Task: estimate the a dielectric-dependent hybrid + SOC result for the AgNb0.25Ta0.75O3–KTaO3 heterointerface on K0.5Na0.5Nb0.5Sb0.5O3(001).
Answer: hole barrier from the first layer into the second 0.802 eV, computed first layer's gap 2.904 eV and computed second layer's gap 3.836 eV

Q: What does HSE06 + SOC give for the ZnSe–GaP0.1875As0.8125 heterointerface on Ge(110)?
A: The hole barrier from the first layer into the second is -0.887 eV, the computed first layer's gap is 2.319 eV and the computed second layer's gap is 1.440 eV.

Task: estimate the HSE06 + SOC result for Al0.0625Ga0.9375N/In0.375Al0.1875Ga0.4375N on Mg0.25Zn0.75O(0001) (remark: this method failed a lab check: barrier for holes).
Answer: hole barrier from the first layer into the second -0.182 eV

Q: What does a dielectric-dependent hybrid + SOC give for the SrTiO3–KTaO3 heterointerface on SrTiO3(001)?
A: The hole barrier from the first layer into the second is 0.529 eV, the computed first layer's gap is 3.447 eV and the computed second layer's gap is 3.854 eV.

Task: estimate the HSE06 + SOC result for AlN/Al0.5Ga0.5N on AlN(10−10) (remark: this method failed a lab check: barrier for holes).
Answer: hole barrier from the first layer into the second -0.458 eV

Q: What does a dielectric-dependent hybrid + SOC give for the BaTiO3–La0.5Y0.5Al0.25In0.75O3 heterointerface on La0.5Y0.5Al0.25In0.75O3(001)?
A: The hole barrier from the first layer into the second is 0.157 eV, the computed first layer's gap is 3.197 eV and the computed second layer's gap is 5.284 eV.

Q: What does a dielectric-dependent hybrid + SOC give for the β-AlGa0.75In0.25O3–β-Ga2O3 heterointerface on β-Al0.25Ga1.75O3(−201) (remark: this method failed a lab check: barrier for holes)?
A: The hole barrier from the first layer into the second is -0.017 eV.

Q: What does a dielectric-dependent hybrid + SOC give for the Ba0.5Ca0.5Zr0.5Ti0.5O3–PbTiO3 heterointerface on Ba0.5Ca0.5Zr0.5Ti0.5O3(001)?
A: The hole barrier from the first layer into the second is -1.272 eV, the computed first layer's gap is 4.417 eV and the computed second layer's gap is 2.342 eV.

Task: estimate the a dielectric-dependent hybrid + SOC result for the AgTaO3–KNbO3 heterointerface on AgTaO3(001).
Answer: hole barrier from the first layer into the second 0.496 eV, computed first layer's gap 3.324 eV and computed second layer's gap 2.962 eV

Q: What does a dielectric-dependent hybrid + SOC give for the Ca0.5Pb0.5Zr0.75Ti0.25O3–Pb0.5Ba0.5SnO3 heterointerface on PbHf0.75Sn0.25O3(001)?
A: The hole barrier from the first layer into the second is 1.078 eV, the computed first layer's gap is 3.234 eV and the computed second layer's gap is 3.025 eV.

Task: estimate the a dielectric-dependent hybrid + SOC result for the β-Ga1.25Al0.75O3–β-Al0.25In0.25Ga1.5O3 heterointerface on β-Ga2O3(010) (remark: this method failed a lab check: barrier for holes).
Answer: hole barrier from the first layer into the second -0.008 eV

Q: What does HSE06 + SOC give for the AlN–Ga0.9375In0.0625N heterointerface on In0.1875Al0.8125N(0001) (remark: this method failed a lab check: barrier for holes)?
A: The hole barrier from the first layer into the second is -0.547 eV.

Q: What does HSE06 + SOC give for the Al0.5625Ga0.4375As0.1875Sb0.8125–CdS0.375Se0.5Te0.125 heterointerface on GaSb(110)?
A: The hole barrier from the first layer into the second is 1.230 eV, the computed first layer's gap is 1.178 eV and the computed second layer's gap is 1.361 eV.

Q: What does a dielectric-dependent hybrid + SOC give for the YLu0.5Al0.5O3–KNbO3 heterointerface on KNbO3(001)?
A: The hole barrier from the first layer into the second is -0.128 eV, the computed first layer's gap is 6.765 eV and the computed second layer's gap is 2.889 eV.

Q: What does a dielectric-dependent hybrid + SOC give for the PbSnO3–BiLuO3 heterointerface on BiLuO3(001)?
A: The hole barrier from the first layer into the second is -0.327 eV, the computed first layer's gap is 2.898 eV and the computed second layer's gap is 3.557 eV.

Task: estimate the HSE06 + SOC result for AlAs0.1875P0.8125/Zn0.625Cd0.375S on Al0.3125Ga0.6875P(110).
Answer: hole barrier from the first layer into the second 0.726 eV, computed first layer's gap 2.020 eV and computed second layer's gap 2.724 eV